α-cristobalite SiO2(101) with 4.9 single silanols per nm², reaction O-H* + In(acac)3 → O-In(acac)2* + Hacac (first ligand exchange), 1.63 nm² cell by HSE06-D3(BJ)//r²SCAN+rVV10 => post-reaction slab LUMO (vs. vacuum, any volatile product removed) -2.19 eV
(111) surface of germanium with every outermost atom terminated by a single hydrogen atom, etch step (*Ge)2GeF2 + HF(g) + H2O(g) → (*Ge)GeF3 + *GeH + H2O(g) (HF breaking the Ge-Ge back bond, with H2O as the proton's relay; once the site has reacted with 1 HF), 1.25 nm² supercell by HSE06-D3(BJ)//r²SCAN+rVV10 (remark: its k-points omit Γ, so the gap may be too wide) => E$_{LUMO}$ of the reacted slab (E$_{vac}$ = 0, any gas product removed) -3.79 eV
(111) surface of silicon with every outermost atom terminated by a single hydrogen atom, etch step (*Si)GeH2(OH) + H(g) → *Si• + GeH3(OH)(g) (H• breaking the last Ge-Si back bond, from the Ge side), 1.15 nm² supercell by r²SCAN+rVV10 (remark: its k-points omit Γ, so the gap may be too wide) => E$_{LUMO}$ of the reacted slab (E$_{vac}$ = 0, any gas product removed) -3.95 eV